{"formula": "α-cristobalite SiO2(101) with a single-silanol density of 4.9 nm⁻²", "case": "band of the bend of HfH bonded to five C, N and O (mixed with the torsion of OH bonded to Si; one mode per cell) at the reacting site after the step O-Hf(C5H5)(NMe2)2* → O-HfH(C5H5)(NMe2)* + MeN=CH2 (earlier: HfCp(NMe2)3 binds at O-H and loses NMe2 as HNMe2), 1.6 nm² per periodic cell", "xc": "DFT-PBEsol", "remark": "not checked against measurements; the product may have lower forms", "infrared intensity per cell for polarization perpendicular to the surface [km/mol]": 5.6}
{"formula": "hydroxylated monoclinic HfO2(-111), with 2.3 terminal OH and 2.3 bridging OH per nm²", "case": "band of the skeletal bend at W bonded to five F and two O (mixed with the Hf-F stretch of F bonded to Hf and W; skeletal bend at Hf bonded to F and six O; the 2nd highest in wavenumber of 3 such; 3 modes per cell) at the reacting site after the step O-H* + WF6 → O-WF5* + HF, 1.3 nm² cell", "xc": "rev-vdW-DF2", "remark": "not checked against measurements; the product may have lower forms; less sure, as it couples to atoms that were held", "infrared intensity per cell for polarization perpendicular to the surface [km/mol]": 7.8}
{"formula": "otherwise clean Si(001)-2×1", "case": "band of the Ge-H stretch of GeH bonded to three Si (one mode per cell) at the reacting site before the step H* + H* → H2(g) (at the two atoms of one dimer (Si-H and Ge-H)), 2.4 nm² cell", "xc": "DFT-PBEsol", "remark": "not checked against measurements", "infrared intensity per cell for polarization perpendicular to the surface [km/mol]": 17}
{"formula": "(110)-oriented germanium with hydrogen surface termination outside the reaction site", "case": "band of the bend of GeH bonded to three Ge (2 modes per cell) at the reacting site after the step SiH3* → SiH* + H2(g) (at two bonded surface atoms (Ge-SiH3 and Ge-H)), 1.4 nm² per periodic cell", "xc": "rev-vdW-DF2", "remark": "not checked against measurements; the product may have lower forms", "infrared intensity per cell for polarization perpendicular to the surface [km/mol]": 1.3}
{"formula": "β-Si3N4(0001) with 6.0 NH2 and 6.0 NH per nm²", "case": "band of the skeletal bend at N bonded to two C and Hf (mixed with the skeletal bend at Hf bonded to five N; 3 modes per cell) at the reacting site after the step N-H* + Hf(NEtMe)4 → N-Hf(NEtMe)3* + HNEtMe, 1.5 nm² cell", "xc": "DFT-PBEsol", "remark": "not checked against measurements; the product may have lower forms", "infrared intensity per cell for polarization perpendicular to the surface [km/mol]": 5.5}
{"formula": "AlN(10-10), with one NH2 on each top Al and one H on each top N", "case": "band of the scissor of NH2 bonded to Al (4 modes per cell) at the reacting site after the step N-H* + HfCl4 → N-HfCl3* + HCl, 0.9 nm² cell", "xc": "DFT-PBEsol", "remark": "not checked against measurements; the product may have lower forms; rough, from few k-points", "infrared intensity per cell, sum of the two in-plane polarizations [km/mol]": 74}
{"formula": "OH-terminated α-Al2O3(0001) with 15.3 bridging OH nm⁻²", "case": "band of the Al-O stretch of OH bonded to two Al (mixed with the bend of OH bonded to two Al; motion of the slab's own bonds; 5 modes per cell) at the reacting site before the step O-H* + O-HfCl3* → (O)2HfCl2* + HCl (earlier: HfCl4 binds at O-H and loses Cl as HCl), 1.4 nm² per periodic cell", "xc": "r2SCAN+rVV10", "remark": "not checked against measurements; less sure, as it couples to atoms that were held", "infrared intensity per cell for polarization perpendicular to the surface [km/mol]": 25}